Computed values

Within HSE06-D3(BJ)//r²SCAN+rVV10, the etch reaction ZrF4(s) + 3 NH3(g) → ZrF(NH2)3(g) + 3 HF(g) of ZrF₄(s) (C2/c) (remark: only r2SCAN+rVV10 has a lab check's verdict) is found to have a total reaction energy per atom removed of 5.92 eV.
Within rev-vdW-DF2//r²SCAN+rVV10, the reaction Al* + 3 F* + C2H6(g) → Al vacancy + AlF2(C2H5)(g) + HF(g) at a top Al atom (originally bonded to 3 F and 3 O) on fluorinated α-Al₂O₃(0001) with 10.2 F/nm² (after surface restructuring, in a cell of 1.37 nm²) (remark: r2SCAN+rVV10 missed its lab check on which materials etch; the starting site has a lower form; the surface has many rebuilt forms, and lower ones may exist) is found to have a total reaction energy per atom removed of 5.78 eV.
The etch reaction HfF4(s) + Htfac(g) → HfF3(tfac)(g) + HF(g) (tfac = trifluoroacetylacetonate) of HfF₄(s) (C2/c) was studied in RPBE//r²SCAN+rVV10 (remark: only r2SCAN+rVV10 has a lab check's verdict), where its total reaction energy per atom removed equals 0.65 eV.
Within RPBE//r²SCAN+rVV10, the reaction Al* + 3 F* + PMe3(g) → Al vacancy + AlF3(PMe3)(g) at a top Al atom (originally bonded to 5 F) on α-AlF3(01-12) at its fivefold site (1.92 nm² cell) (remark: not checked against measurements) is found to have a total reaction energy per atom removed of 1.93 eV.
Within r²SCAN+rVV10, the etch reaction ZrF4(s) + 3 CH3OH(g) → ZrF(OCH3)3(g) + 3 HF(g) of bulk ZrF4 (C2/c) is found to have a total reaction energy per atom removed of 3.95 eV.
Within rev-vdW-DF2//r²SCAN+rVV10, the etch reaction ScF3(s) + HCOOH(g) → ScF2(HCOO)(g) + HF(g) of ScF₃(s) (Pm-3m) (remark: only r2SCAN+rVV10 has a lab check's verdict) is found to have a total reaction energy per atom removed of 2.95 eV.
Within rev-vdW-DF2//r²SCAN+rVV10, the reaction Ga* + 3 F* + SiCl4(g) → Ga vacancy + GaF2Cl(g) + SiFCl3(g) at a top Ga atom (originally bonded to 5 F) on amorphous GaF3 (1.39 nm² cell) (remark: r2SCAN+rVV10 missed its lab check on which materials etch; one site of one small amorphous model) is found to have a total reaction energy per atom removed of 1.57 eV.
The reaction Al* + 3 F* + 2 CH3OH(g) → Al vacancy + AlF(OCH3)2(g) + 2 HF(g) at a top Al atom (originally bonded to 4 F and 2 O) on amorphous AlOF (in a rebuilt form of the surface, 1.39 nm² cell) was studied in RPBE//r²SCAN+rVV10 (remark: r2SCAN+rVV10 missed its lab check on which materials etch; one site of one small amorphous model), where its total reaction energy per atom removed equals 4.11 eV.
Within HSE06-D3(BJ)//r²SCAN+rVV10, the reaction La* + 3 F* + 2 Al(CH3)3(g) → La vacancy + LaF(CH3)2(g) + 2 AlF(CH3)2(g) at a top La atom (originally bonded to 9 F) on LaF₃(0001) surface (simulation cell with a 1.33 nm² cross-section parallel to the surface) (remark: r2SCAN+rVV10 missed its lab check on which materials etch) is found to have a total reaction energy per atom removed of 7.29 eV.
The reaction Ni* + 2 Cl* + 2 HCOOH(g) → Ni vacancy + Ni(HCOO)2(g) + 2 HCl(g) at a top Ni atom (originally bonded to 5 Cl) on NiCl₂(10-14) surface (simulation cell with a 1.44 nm² cross-section parallel to the surface) was studied in r²SCAN+rVV10 (remark: this method missed its lab check on which materials etch; another spin state is close in energy), where its total reaction energy per atom removed equals 3.76 eV.
Within ωB97M-V//r²SCAN+rVV10, the reaction Y* + 3 HCOOH(g) → Y vacancy holding 3 H + Y(HCOO)3(g) at a top Y atom (originally bonded to 5 O) on bare bixbyite Y2O3(111) (1.94 nm² cell) (remark: r2SCAN+rVV10 missed its lab check on which materials etch) is found to have a total reaction energy per atom removed of -0.83 eV.
The etch reaction CoCl2(s) + 2 CH4(g) → Co(CH3)2(g) + 2 HCl(g) of CoCl₂(s) (R-3m) was studied in r²SCAN+rVV10, where its total reaction energy per atom removed equals 6.31 eV.
The etch reaction MgCl2(s) + iPrOH(g) → MgCl(OiPr)(g) + HCl(g) of MgCl₂(s) (R-3m) was studied in RPBE//r²SCAN+rVV10 (remark: only r2SCAN+rVV10 has a lab check's verdict), where its total reaction energy per atom removed equals 2.39 eV.
The reaction In* + 3 F* + 3 SiI4(g) → In vacancy + InI3(g) + 3 SiFI3(g) at a top In atom (originally bonded to 6 F) on InF₃(01-12) surface (simulation cell with a 1.17 nm² cross-section parallel to the surface) was studied in ωB97M-V//r²SCAN+rVV10 (remark: r2SCAN+rVV10 missed its lab check on which materials etch), where its total reaction energy per atom removed equals 0.24 eV.
Within RPBE//r²SCAN+rVV10, the reaction Hf* + 4 F* + 2 Hacac(g) → Hf vacancy + HfF2(acac)2(g) + 2 HF(g) at a top Hf atom (originally bonded to 5 F and 1 O) on non-crystalline HfO₂ with 6.7 F atoms per square nanometre (simulation cell with a 1.19 nm² cross-section parallel to the surface) (remark: r2SCAN+rVV10 missed its lab check on which materials etch; one patch of a glass that a learned potential made; the surface is metastable, as it has a lower form) is found to have a total reaction energy per atom removed of 1.70 eV.
The etch reaction 1/2 In2O3(s) + 3 HCl(g) + NH3(g) → InCl3(NH3)(g) + 1.5 H2O(g) of In₂O₃(s) (Ia-3) was studied in RPBE//r²SCAN+rVV10 (remark: only r2SCAN+rVV10 has a lab check's verdict; the last uptake includes an O atom's return to its site), where its total reaction energy per atom removed equals -2.19 eV.